* Be1 Se1 Te1 Zn1 (Ima2, orthorhombic): HSE06 calculated band gap Eg 2.41 eV
* SnCu3O4 (Amm2): BEEF-vdW calculated band gap Eg 0.00 eV
* Mg1 Se6 Zn5 (P-62m, hexagonal): B3LYP calculated band gap Eg 1.40 eV
* La2 Mg3 O6 (R3m, rhombohedral): HSEsol calculated band gap Eg 1.99 eV
* Ga4 Pd2 Sc1 (R-3m, rhombohedral), uniaxial strain ∥ [11-20]: -1%: HSE12s calculated band gap Eg 0.00 eV
* beta-aluminum titanate, +2.4% biaxial (001) strain at constant perpendicular cell length: HSE06 calculated band gap Eg 4.60 eV
* Bi2 Cu3 K1 Rb2 (R-3m, rhombohedral): r2SCAN50 calculated band gap Eg 3.60 eV
* Ti6In2O (Fm-3m): vdW-DF-cx (remark: doubtful: the gap is so narrow that the bands may be crossed or inverted) calculated band gap Eg 0.12 eV
* Mg1 Rb2 S4 Zn2 (C2/m, monoclinic): LDA calculated band gap Eg 2.70 eV
* tin monoxide (Pmn2_1, orthorhombic), shear strain of +2.25% between the [100] and [001] directions: B3PW91 calculated band gap Eg 2.51 eV; vs measured: unstrained SnO (P4/nmm): band gap 0.7 eV
* Se2 Sn1 Zn1 (P3m1, trigonal), at p = 6 GPa: r2SCAN+D3(BJ) (remark: doubtful: the gap is so narrow that the bands may be crossed or inverted) calculated band gap Eg 0.06 eV
* Na3SiTe3 (C2/m): HSE06 calculated band gap Eg 2.32 eV